Simulation summary

W3MoS8 [Imm2], -2% biaxial strain in the (010) plane / GFN1-xTB (tight binding) / reciprocal of the direction-averaged inverse hole effective mass 1.077 m_e
tin dioxide (SnO2) [P4_2/nmc] / LDA+U (remark: doubtful) / reciprocal of the direction-averaged inverse hole effective mass 1.069 m_e
B2NP [Pmm2] / DFT-LDA (remark: doubtful) / reciprocal of the direction-averaged inverse hole effective mass 0.472 m_e
magnesium metagermanate (MgGeO3) [R32], +1.6% (11-20) biaxial strain, out-of-plane dimension fixed / mBJ (remark: doubtful) / reciprocal of the direction-averaged inverse hole effective mass 3.247 m_e
LaLuSc2O6 [R3] / RPBE / reciprocal of the direction-averaged inverse hole effective mass 2.304 m_e
ordered In0.5Al0.5N [P3m1], -1.5% uniaxial strain parallel to [0001] / GGA-PBEsol / reciprocal of the direction-averaged inverse hole effective mass 0.440 m_e / strain energy per atom 2.242 meV atom⁻¹ / longitudinal stress in uniaxial tension (+) or compression (−) -3.683 GPa
InNbO4 [Cmmm], on the lattice of BiNbO4 / GGA-PBEsol / reciprocal of the direction-averaged inverse hole effective mass 2.319 m_e
Pb4HgSnSe6 [P-3m1] / r2SCAN+rVV10 / reciprocal of the direction-averaged inverse hole effective mass 0.240 m_e
KLiTa2O6 [R32] / GGA-PBE / reciprocal of the direction-averaged inverse hole effective mass 2.165 m_e
hexagonal boron nitride, biaxially strained by +1.2% in the (0001) plane / vdW-DF-cx (remark: doubtful) / reciprocal of the direction-averaged inverse hole effective mass 0.899 m_e
SnZrO3 [Pm-3m], using the PbZrO3 cell parameters / DFT-LDA / reciprocal of the direction-averaged inverse hole effective mass 0.372 m_e / shear modulus (VRH average) 79.07 GPa / Hill-averaged Young's modulus 206.4 GPa / C11 345.7 GPa / C12 91.91 GPa
WSe3 [P4/ncc], -1.5% biaxial strain in the (001) plane / r2SCAN+D3(BJ) / reciprocal of the direction-averaged inverse hole effective mass 1.237 m_e / strain energy per atom 6.190 meV atom⁻¹ / direction-averaged in-plane stress σ_ip (positive for tension) -2.294 GPa
tetragonal lead titanate [P4mm], biaxially strained by +1.5% in the (001) plane / GGA-PBE (remark: doubtful: it relaxed to a cell whose proportions differ from the given one's by over 8%) / reciprocal of the direction-averaged inverse hole effective mass 0.592 m_e / strain energy per atom 3.004 meV atom⁻¹ / direction-averaged in-plane stress σ_ip (positive for tension) 2.142 GPa
InBi2FeO6 [R3] / GGA-PBE (remark: doubtful) / reciprocal of the direction-averaged inverse hole effective mass 1.930 m_e
ordered InP0.5As0.5 [Pmn2_1] / SCAN / reciprocal of the direction-averaged inverse hole effective mass 0.092 m_e
GeBi2Sb2S7 [P3m1] / rev-vdW-DF2 / reciprocal of the direction-averaged inverse hole effective mass 0.398 m_e